PtAl2 in Fm-3m, fluorite-type structure, in compression along [100], other stresses relaxed by RPBE (remark: past the first instability in r2SCAN) => true compressive stress (at 12% compressive strain) 16.7 GPa, true compressive stress (at 14% compressive strain) 21.3 GPa, true compressive stress (at 16% compressive strain) 26.5 GPa, true compressive stress (at 18% compressive strain) 31.9 GPa, true compressive stress (at 20% compressive strain) 38.6 GPa, true compressive stress (at 22% compressive strain) 46.7 GPa
hydroxylated monoclinic HfO2(-111), with 2.3 terminal OH and 2.3 bridging OH per nm², then modified (OH replaced by F: 3.1 per nm²), recoil ejection of HfF from the surface, kick along the outward normal to the group HfF as a whole with ligands that it shared with its neighbours, which has 6 Hf-O and 1 F-Hf bonds to the surface and whose Hf lies 2.66 Å below the highest atom, 1.31 nm² cell at 0 K, one trajectory after a recoil of 22.49 eV, the departing fragment being the kicked atoms with any ligands that hung on them, less any that have broken away by r2SCAN molecular dynamics (remark: may be off, as the trajectory didn't conserve energy well) => magnetic moment within the departing fragment's atomic spheres (at 259.3 fs) 0.03 μB
Si, Cu interstitial (Cu_i), charge 0, spin 1/2, about Td symmetry, nucleus: Si with 4 Si at 2.36 Å, 4.69 Å from the atom with the most spin, mean of 4 alike by HSE06 (remark: probably depends on the cell's size) => net spin on the atom (in its Voronoi cell) 0.004 electrons, net s spin on the atom (in its PAW sphere) 0.003 electrons
hydroxylated α-cristobalite SiO2(101) (single silanols, 4.9 OH/nm²), band of the O-H stretch of weakly hydrogen-bonded OH bonded to Hf and Si (mixed with the O-H stretch of hydrogen-bonded OH bonded to Si; one mode per cell) at the reacting site after the step O-HfCl3* + Me2NNH2 → O-HfCl2(NHNMe2)* + HCl (earlier: HfCl4 binds at O-H and loses Cl as HCl), simulation cell of 1.6 nm² by PBEsol (remark: not checked against measurements; the product may have lower forms; rough, from few k-points) => infrared intensity (per cell, summed over both in-plane directions) 140 km/mol